Simulation summary

Formula & Space group & System & Method & Remark & Result \\
\hline
Co$_3$PtNi$_2$(001) & I4$_1$/amd & 21.0 Å film & SOGGA & doubtful: it includes the strain energy of another functional's geometry & E$_{surf}$ 2.99 J m⁻² \\
Ge$_8$SeS$_3$Te$_4$ & - & sheet & PBEsol & doubtful & electron affinity χ 3.62 eV \\
GaAl$_6$P$_6$As & R3m & neutral phosphorus vacancy (V$_\text{P}$) (site 2 of 6), 42-atom cell, from the pure elements & r²SCAN & - & defect formation enthalpy ΔH$_f$ 4.07 eV \\
Pb$_2$CdSeTe$_2$ & P-3m1 & neutral tellurium vacancy (V$_\text{Te}$), 24-atom cell & PBEsol & - & computed largest energy gap near the Fermi level 0.222 eV; computed energy separation between the highest filled and lowest empty states 0.000 eV \\
SrRh$_4$P$_3$ & P4/mmm & selenium dopant on a phosphorus site (Se$_\text{P}$) (4-fold site), 1 in 12 & r²SCAN+SOC & - & substitutional energy 0.68 eV \\
Nb$_3$W$_3$Mo$_2$(010) & Immm & 9.0 Å film & r²SCAN+D3(BJ)-ATM & - & E$_{surf}$ 3.21 J m⁻² \\
ordered Cd$_{0.875}$Zn$_{0.125}$O & P4/mmm & indium dopant on a cadmium site (In$_\text{Cd}$) (site 3 of 4), 1 in 14 & optPBE-vdW & - & DOS within ~0.4 eV of E$_F$ 0.040 states/eV per atom \\
Ba$_2$MgAu$_6$Si & R-3m & silver dopant on a gold site (Ag$_\text{Au}$), 1 in 18 & r²SCAN & - & substitutional energy 0.66 eV \\